First-principles data

According to hybrid DFT (HSE06), N_O near the a-HfO2/a-SiO2 interface (1.3 Å deep in the a-HfO2 layer measured from interface 1, bonded to 3 Hf) (remark: one site in one model; a metastable level; a nearby site is lower; a lower state of another sort isn't counted; includes a wider rearrangement of the stack; not converged with the cell's size; an unsure charge correction; this method missed its lab check; includes rebonding) has a vertical defect level above the valence band edge of amorphous HfO2, charge state +5 to +4 of 3.48 eV, an E_rel (q: +5 → +4, after the vertical transition) of 1.51 eV, a vertical defect level above the valence band edge of amorphous HfO2, charge state +4 to +5 of -0.03 eV, an E_rel (q: +4 → +5, after the vertical transition) of 1.99 eV and a ΔQ between the relaxed geometries of charge states +5 and +4 of 13.9 amu^½ Å.